{"formula": "O5Ru2", "sg": "#12", "xc": "r2SCAN", "computed band gap Eg [eV]": 0.44}
{"formula": "CeLiO12P4", "sg": "#15", "xc": "HSE06", "computed band gap Eg [eV]": 4.84}